Calculated properties

formula & case & theory & remark & ionisation energy [eV] \\
\hline
Sc$_{2}$Bi$_{2}$Sb$_{2}$Te$_{9}$ & V$_{\mathrm{Te}}^{0}$ defect (site 3 of 9) in a sheet, periodic cell with 30 atoms & PBEsol & doubtful & 4.64 \\